{"formula": "NbMoN2", "sg": "P63/mmc", "xc": "GGA-PBE", "lattice parameter a [Å]": 2.888, "c [Å]": 11.58, "density [g/cc]": 8.616, "average nearest-neighbor distance [Å]": 2.180, "distance from nitrogen to the closest atom in its first coordination shell [Å]": 2.151, "longest N–X distance (X = first-shell neighbor) [Å]": 2.266}
{"formula": "Eu2Ru5Ge9", "sg": "I4/mmm", "xc": "PBE+U", "lattice parameter a [Å]": 6.182, "c [Å]": 14.30}
{"formula": "strontium nickel niobate (Sr3NiNb2O9)", "sg": "P-3m1", "xc": "PBE+U", "lattice parameter a [Å]": 5.720, "c [Å]": 7.029}
{"formula": "WMoN", "sg": "I41md", "case": "+1% uniaxial strain along [110]", "xc": "GGA-PBEsol", "lattice parameter a [Å]": 4.254, "c [Å]": 7.886, "density [g/cc]": 13.67, "average nearest-neighbor distance [Å]": 2.084, "distance from nitrogen to the closest atom in its first coordination shell [Å]": 2.083, "longest N–X distance (X = first-shell neighbor) [Å]": 2.130}